First-principles data

Q: What does DFT-LDA give for monoclinic ordered GeS₀.₂₅Se₀.₅Te₀.₂₅ [No. 6]?
A: The computed Eg (direct) is 0.595 eV.

Task: estimate the GGA-PBE result for trigonal S [No. 154] (-3% uniaxial strain parallel to [11̄00]).
Answer: computed Eg (direct) 2.018 eV

Task: estimate the GGA-PBEsol result for monoclinic ZnV₂O₆ [No. 5] (ε_biax = +2.25% in the (001) plane).
Answer: unit-cell parameter b 3.687 Å, unit-cell parameter c 6.651 Å, avg. NN distance rNN 1.740 Å and shortest Zn–X distance (X in the first shell) 1.917 Å

Q: What does PET-OMAD-S (machine-learned potential) give for Si3C2Ge [P3m1] (at 4 GPa)?
A: The volume per atom is 12.6 Å³/atom.

Q: What does WC give for MgZn3O4 [P3m1] (+1.6% biaxial strain in the (0001) plane)?
A: The directionally averaged hole effective mass (harmonic mean) is 0.609 m_0.

Q: What does GGA-PBE give for NaAg2PS4 [P-421m] (remark: doubtful: it includes the strain energy of another functional's geometry)?
A: The formation energy is -0.36 eV atom⁻¹.

Task: estimate the DFT-LDA result for trigonal HfTiNbN₃ [No. 156].
Answer: formation energy -1.94 eV atom⁻¹

Task: estimate the GGA-PBEsol result for tetragonal ordered SnCd₀.₅Zn₀.₅O₂ [No. 123].
Answer: mass density 7.209 g cm⁻³, avg. NN distance rNN 2.374 Å, a-axis length 4.821 Å, unit-cell parameter c 4.749 Å and Sn-site bond length averaged over the 6 nearest neighbours 2.399 Å